Computed values

Formula  Symmetry  System  Theory  Remark  Result
ZrV3C4  Pm-3m  -  HISS+SOC  -  average volume per atom 9.7 A^3/atom
HgPb₂Se₄Sn  P2/m, monoclinic  -  GGA-PBEsol  -  heat of formation -0.39 eV/atom
GaO₃Y  Pcca, orthorhombic  -  HSE  -  theoretical minimum direct energy gap 5.284 eV
PtGe3S4Se2Te2  P1  -  r2SCAN+D3(BJ)  -  conduction-band effective mass 0.46 m0
Ca4ZnCuO6  C2/m  -  r²SCAN  -  density 4.227 g cm⁻³; mean distance to the closest neighbouring atom 2.061 Å; lattice parameter a 4.986 Å; unit cell dimension b 12.33 Å; unit-cell edge length c 4.985 Å; conventional-cell β 99.07 °
GaIr₂W  P4/mmm, tetragonal  -  GGA-PBEsol  -  minimum optical phonon frequency ω_min at the Γ point (imaginary modes negative) 99.08 cm⁻¹; phonon-limited in-plane resistivity ρ_ab at 300 K 10.92 micro-ohm cm; phonon-limited electrical resistivity ρ_c at 300 K 9.632 micro-ohm cm; electron-phonon coupling strength λ 0.505; electronic mean free path at T = 300 K 13.22 nm
AlFe₂Zr₂  Immm, orthorhombic  ε = +3% along [100], all other strain components zero  DFT-LDA  -  mean density of states in a window of roughly ±0.2 eV centred on E_F 0.773 states/eV per atom
GeSi₄Sn  Imm2, orthorhombic  -  GGA-PBEsol  doubtful: the gap is so narrow that the bands may be inverted  conduction-band effective mass 0.28 m0